{"compound": "CrLiFr₂Cl₆", "space_group": "P3̄m1, No. 164", "method": "r²SCAN+U+rVV10", "absolute value of the spin moment μ_S at the Cr site (SOC included) [μB]": 2.74}